(101) face of alpha-cristobalite SiO2 carrying 4.9 hydroxyls per square nanometre as single silanols, N atom (in C8H22HfN3; bonded to 2 H and Hf; accepting an H bond from O) of the adsorbed product of the step O-Hf(NEt2)3* + NH3 → O-Hf(NH2)(NEt2)2* + HNEt2 (earlier: Hf(NEt2)4 binds at O-H and loses NEt2 as HNEt2), surface coverage 0.61 nm⁻² by PBEsol ΔSCF on r2SCAN+rVV10 geometries (remark: not checked against measurements; the product may have lower forms) -> core-level N 1s binding-energy shift (relative to N bonded to 3 H in gaseous NH3) -2.10 eV
Sc_W in free-standing monolayer 2H-WSe2 by HSE06 (remark: the spin is unsure; may be a broken-symmetry spin state; such sites, shapes and spins missed their lab check) -> net spin moment (charge +1) 0.0 μB
the aqueous cleavage of the Sn-O bond of Sn(OH)3-OIn(OH)2(H2O) (a cluster model of an oxide of In, Ga, Zn or Sn, such as IGZO or ITO) by water, 3 further explicit waters, in pure water, hydrolysis by PBE0-D3(BJ)/SMD//B3LYP-D4 (remark: this method missed its lab check; the metal has fewer neighbors than in many solids, so may react far more easily than its film; the metal may hold too few waters; ωB97M-V's barriers on metals are below measured ones; forms with a further bridge, which can be much lower, were left out) -> Gibbs energy barrier at 25 °C (largest rise from the reactants or any minimum reached first) 45.3 kJ/mol, log10 of the Eyring rate per bond in s⁻¹ (25 °C, in pure water) 4.9
H4SiO4 in an aqueous medium, singlet, protonated at O ×4; ligand, in any protonation state: silicate by ωB97M-V/SMD//B3LYP-D4 with no outer waters -> HOMO energy -11.719 eV, LUMO energy (may be a diffuse state) 0.585 eV, continuum solvation energy -61.8 kJ/mol, dipole moment 0.04 D
cyclo-CH2CH2CH2CH2CH2CH2 adsorbed on the N/Ti-terminated TiN(100) surface by rev-vdW-DF2 -> zero-point energy change on adsorption -0.01 eV, net Bader charge on the adsorbate -0.05 e, work function change on adsorption (one adsorbate per 1.07 nm²) -0.24 eV, highest harmonic wavenumber of the adsorbate 2965 cm-1
amorphous InGaZnO4, O atom (bonded to 3 In and 1 Zn; 2.64 Å from the defect) at an O vacancy (charge 0; the missing O was bonded to 3 In and 1 Zn; nearest metals Zn at 1.6 Å, In at 2.0 Å, In at 2.3 Å, In at 2.5 Å and Zn at 3.0 Å) by r2SCAN (remark: such values missed their lab check; a learned potential made the glass) -> quadrupole coupling C_Q of ¹⁷O 1.67 MHz, field-gradient asymmetry η 0.60
nickel monosilicide (NiSi) (space group Pnma, orthorhombic), MnP-type phase, lattice parameters b < a < c, shear deformation in the (010)[001] system with relaxation of the other stresses by r2SCAN -> strain energy (at 12.2% shear strain) 56.2 meV/atom, strain energy (at 14% shear strain) 67.3 meV/atom
clean Mo(110), reaction [C5H4N]* + Ru(EtCp)2 → EtCp* + [C5H4N]Ru(EtCp)* (Ru(EtCp)2 = bis(ethylcyclopentadienyl)ruthenium) at a full inhibitor layer of pyridine (bound by pyridine → C5H4N* + ½ H2; 4.6 per nm²), 1.54 nm² periodic slab, gas held at 10 Pa by transition-state theory on rev-vdW-DF2//r2SCAN+rVV10 (remark: not checked against measurements; from a constrained structure, not a true saddle; the final products' energy is unknown; with estimated vibrations) -> log10 of the net rate per site in s⁻¹, ignoring competing reactions (150 °C) -64.6, log10 of the net rate per site in s⁻¹, ignoring competing reactions (250 °C) -52.6, log10 of the net rate per site in s⁻¹, ignoring competing reactions (350 °C) -44.3
H/Ge(100)-(2×1) at one H per dimer atom, reaction Ge-H* + GeH4 → Ge-GeH3* + H2, 1.28 nm² periodic slab, gas held at 10 Pa by transition-state theory on rev-vdW-DF2//r2SCAN+rVV10 (remark: not checked against measurements; other bonds change too) -> log10 of the rate constant of desorption of the gaseous product in s⁻¹ (250 °C) 12.3
antipolar orthorhombic Hf0.5Zr0.5O2 (space group Pbca) in which gadolinium and scandium substitute for 6.25% and 6.25% of the cations, respectively, and 3.12% of the oxygen sites are left empty to compensate, zero external stress, random alloy modelled by one Hf14Zr14Gd2Sc2O62 SQS by HSE06 on r2SCAN+rVV10 geometries (remark: not checked against measurements; 4f levels left out) -> calculated band gap (counting any defect levels) 5.31 eV
ruthenium (Ru) (space group P6_3/mmc, hexagonal), oxygen interstitial at an ⟨a⟩ edge dislocation with {10-10} glide plane, dislocation with 1/3⟨11-20⟩ Burgers vector on the (1-100) slip plane, line sense along [0001], supercell length 8.5 Å per defect along the line by RPBE on PBEsol geometries (remark: the same calculation in r2SCAN missed its lab check in other metals) -> binding energy to the dislocation (positive if they attract) 2.26 eV
a free-standing (001) film of 6 cation layers cut from polar orthorhombic (Pca21) Hf0.5Zr0.5O2, polar axis c, Hf and Zr in alternate planes, with 1 H2O taken up on each face and 1 × (H⁺ taken off on the positive face and H⁺ added on the negative face) per 26 Å² cell by r2SCAN+rVV10 (remark: not checked against measurements) -> spacing between cation layers 1 and 2 (counted from the polarization's positive face) 2.429 Å, spacing between cation layers 2 and 3 (counted from the polarization's positive face) 2.516 Å, spacing between cation layers 3 and 4 (counted from the polarization's positive face) 2.518 Å, spacing between cation layers 4 and 5 (counted from the polarization's positive face) 2.532 Å, spacing between cation layers 5 and 6 (counted from the polarization's positive face) 2.510 Å
free-standing (001) slab of polar orthorhombic (Pca21) ZrO2 with 4 cation layers, polarization along the c axis, (1×2) surface cell, 1 O²⁻ added to the positive side and 1 removed from the negative side per 53 Å² by r2SCAN+rVV10 (remark: not checked against measurements; it may have no barrier to the lower form; only metastable) -> mean bond length of O bound to 2 cations (at the polarization's negative face) 2.01 Å, mean Bader charge of O bound to 2 cations (at the polarization's negative face) -1.23 e, mean bond length of O bound to 3 cations (at the polarization's negative face) 2.17 Å, mean Bader charge of O bound to 3 cations (at the polarization's negative face) -1.34 e, mean bond length of O bound to 4 cations (at the polarization's negative face) 2.23 Å, mean Bader charge of O bound to 4 cations (at the polarization's negative face) -1.38 e
isolated system of one neutral xenon atom and one neutral lead atom, lowest electronic state found, unrestricted calculation by scalar-relativistic MP2 (remark: unlike r2SCAN's) -> net number of unpaired spins (0.6 Å apart) 2, net number of unpaired spins (0.7 Å apart) 2
polar orthorhombic (Pca21) HfO2 with Ta on 12.5% of the cation sites and N on 6.25% of the anion sites, stress-free, one quasi-random Hf28Ta4O60N4 cell, single domain, axis 1 the long one and 3 along the polarization as counted from fluorite by r2SCAN+rVV10 -> clamped-ion piezoelectric constant e33 0.62 C/m², internal-strain part of the piezoelectric constant e33 -1.83 C/m², clamped-ion elastic constant C33 468 GPa
aqueous-phase Ga–O bond scission via O-attack of NH2OH on the Ga2O3 model cluster Ga(OH)2(H2O)-OGa(OH)2(H2O), 3 additional explicit H₂O, etchant at 1 mol L⁻¹, path starting with binding of the new group at the metal center by ωB97M-V/SMD//B3LYP-D4 (remark: this method missed its lab check; the metal has fewer neighbors than in many solids, so may react far more easily than its film; the metal may hold too few waters; ωB97M-V's barriers on metals are below measured ones; forms with a further bridge, which can be much lower, were left out) -> Gibbs energy barrier at 25 °C (largest rise from the reactants or any minimum reached first) 34.5 kJ/mol, log10 of the Eyring rate per bond in s⁻¹ (25 °C, 1 mol/L of etchant) 6.7
short-circuited Ru(0001)/wurtzite AlN(0001)/Ru(0001) capacitor, 10 cation planes thick, hcp Ru strained to fit the film, abrupt single-domain model, planes counted from the interface that the polarization points away from by r2SCAN+rVV10 (remark: not checked against measurements) -> density of states at the Fermi level in cation plane 1 0.0062 per eV per cation, density of states at the Fermi level in cation plane 2 0.00058 per eV per cation, density of states at the Fermi level in cation plane 3 5.7e-05 per eV per cation, density of states at the Fermi level in cation plane 4 6.3e-06 per eV per cation, density of states at the Fermi level in cation plane 5 1.2e-06 per eV per cation, density of states at the Fermi level in cation plane 6 5.9e-06 per eV per cation
Ni(CH3N(CH3)CH2C(CH3)O)/Ni(111) by RPBE//rev-vdW-DF2 (remark: the same calculation in rev-vdW-DF2 missed its lab check) -> formation energy (against Ni(s), CH4(g), H2O(g), NH3(g) and H2(g)) 6.68 eV
fluorinated (-111) surface of monoclinic HfO2 with 18.3 F atoms per nm², ligand transfer F* + AlCl(CH3)2 → CH3* + AlFCl(CH3), which hands CH3 to a top Hf atom (originally bonded to 5 F and 3 O), 1.31 nm² surface cell by HSE06-D3(BJ)//r2SCAN+rVV10 (remark: not checked against measurements; other bonds change too; the starting site has a lower form; the surface is metastable, as it has a lower form) -> reaction energy (from the separated reactants to the separated products) 0.31 eV, reaction energy (from the separated reactants to the adsorbed products, before desorption) -1.21 eV, desorption energy of the gaseous product 1.51 eV
first transition state in the aqueous cleavage of the Si-N bond of Si(CH3)(NH2)2-NHSiH3 (a cluster model of SiCN) by acid hydrolysis with H3O⁺, 3 further explicit waters, etchant at 1 mol/L, associative path; at this point: Si-O forms by B3LYP-D4/C-PCM -> Si-N distance (bond to the leaving group) 1.716 Å, magnitude of the imaginary frequency 102 cm-1, Si-O distance (forming bond) 2.422 Å, angle between the forming bond and the bond to the leaving group 81 degrees
the reaction SiCl4* → SiCl3* + Cl* on Si-terminated tetragonal MoSi2(112) precovered with 3.2 CH per nm², 1.24 nm² cell by rev-vdW-DF2 (remark: this method missed its lab check on clean surfaces' barriers; the saddle is mainly another motion than the bond's breaking) -> activation barrier from the adsorbed reactant 0.36 eV, reverse activation barrier from the separately adsorbed products 2.19 eV, energy of the transition state relative to the gas-phase reactant -0.10 eV, energy of the transition state less that on the clean surface, both relative to the gas -0.51 eV
dissociation of an isolated WCl(NH2) molecule into W(NH2) and Cl⁻ upon capture of a free electron by CCSD(T)//ωB97X-D3(BJ) (remark: not checked against measurements; a ground state's spin is unsure) -> thermochemical threshold energy at 0 K 0.99 eV
bare Ru(0001) versus hydroxylated monoclinic ZrO2(-111), with 4.5 bridging OH per nm², initial uptake of bis(ethylcyclopentadienyl)ruthenium after the inhibitor bis(dimethylamino)dimethylsilane (100 Pa; a layer with a one-molecule gap in each cell wherever it stays), precursor at 10 Pa by transition-state theory on optB88-vdW//r2SCAN+rVV10 (no better than guessing on published processes) (remark: r2SCAN+rVV10 missed its lab check on sticking probabilities; first steps on ideal surfaces, not a film's selectivity; this approach missed its lab check on selectivity; uptake on Ru(0001) may be too high; uptake on ZrO2 may be too low) -> log10 of the uptake rate on Ru(0001) over that on ZrO2 (250 °C) 17.8
4H-SiC (space group P63mc), vacancy of C next to a vacancy of Si, on the hexagonal site of Si and the quasi-cubic site of C, net spin 1 μB at charge +1 and 2 μB at charge 0 by HSE06 + one-dimensional multiphonon theory (remark: the spin is unsure; may be a broken-symmetry spin state; other routes probably dominate; such values missed their lab check badly, and real capture can be far faster) -> direct multiphonon capture cross-section at 300 K (hole capture at charge 0) 1.9e-18 cm², direct multiphonon capture cross-section at 150 K (hole capture at charge 0) 1.7e-18 cm², direct multiphonon capture cross-section at 450 K (hole capture at charge 0) 2.9e-18 cm², direct multiphonon capture coefficient at 300 K (hole capture at charge 0) 1.7e-11 cm³/s, activation energy of the capture cross-section near 300 K (hole capture at charge 0) 0.02 eV
gas-phase reaction Sn(tBu)(NMe2)3 → SnH(tBu)(NMe2)2 + MeN=CH2 by ωB97M-V//PBE0-D3(BJ) (remark: not checked against measurements) -> reaction enthalpy at 298 K 97.2 kJ/mol, Gibbs energy of reaction at 298 K and 1 bar 44 kJ/mol, Gibbs energy of reaction at 500 K and 1 bar 6 kJ/mol, Gibbs energy of reaction at 700 K and 1 bar -32 kJ/mol
transition state 2 of the GeCl(OH)2-OGeH3 + OH⁻ reaction in aqueous solution (Ge–O scission, cluster model of GeO2), 3 further explicit waters, etchant at 1 mol/L, associative path; at this point: 2 H transfers by ωB97M-V/SMD//B3LYP-D4 -> Ge-O Wiberg bond order (bond to the leaving group) 0.43, intrinsic atomic orbital charge on the central Ge 1.58 e, intrinsic atomic orbital charge on the leaving O -0.81 e
the reaction OH* → H* + O* on Ir(111) precovered with 9.7 O per nm², 1.03 nm² cell by optB88-vdW//rev-vdW-DF2 (remark: the same calculation in rev-vdW-DF2 missed its lab check on clean surfaces' barriers; the barrier may be too high, as the path starts above the reactants' lowest state; the layer rearranges into a higher form than its reference, and a lower one may exist; the search may have missed a lower arrangement of the layer) -> energy of the transition state less that on the clean surface, both relative to the gas 1.29 eV
delta-Al3Pd2 (space group P-3m1, trigonal), r2SCAN-relaxed structure by HSE06 + Boltzmann transport with a constant relaxation time (remark: the same calculation in r2SCAN missed its lab check on Hall coefficients for a constant mean free path) -> ordinary weak-field Hall coefficient at 295 K (negative if electron-like) (field along a) 2.65 ×10⁻¹⁰ m³/C, ordinary weak-field Hall coefficient at 295 K (negative if electron-like) (field along c) 3.74 ×10⁻¹⁰ m³/C, ordinary weak-field Hall coefficient at 295 K (negative if electron-like) (averaged over directions) 3.02 ×10⁻¹⁰ m³/C
gaseous FeCl2(CO)3⁻, anion of: tricarbonyldichloroiron by ωB97M-V//ωB97X-D3(BJ) -> ground-state spin multiplicity 2
the gas-phase reaction BiH2I → BiH + HI by transition-state theory on CCSD(T)//ωB97M-V (remark: not checked against measurements; the products need a change of spin) -> log10 of the high-pressure rate constant in s⁻¹ (200 °C) -1.5, log10 of the high-pressure rate constant in s⁻¹ (300 °C) 1.2, log10 of the high-pressure rate constant in s⁻¹ (400 °C) 3.1
molybdenum adatom on gold (111) by transition-state theory on PBEsol with r2SCAN+rVV10's prefactor (remark: the same calculation in r2SCAN+rVV10 missed its lab check on barriers; the prefactor is assumed, and may be tenfold off) -> rate per path of exchange with a surface atom (25 °C) 90 s⁻¹, rate per path of exchange with a surface atom (100 °C) 10000 s⁻¹, rate per path of exchange with a surface atom (250 °C) 2.4e+06 s⁻¹, rate per path of exchange with a surface atom (400 °C) 4.9e+07 s⁻¹
TS2 (Ti–O bond cleavage, TiO2 model cluster Ti(OH)2F-OTi(OH)3, aqueous F⁻ etchant), 3 further explicit waters, etchant at 1 mol/L, a path on which the metal first binds the new group; at this point: H transfer by B3LYP-D4/C-PCM -> Ti-O distance (bond to the leaving group) 1.954 Å, magnitude of the imaginary frequency 694 cm-1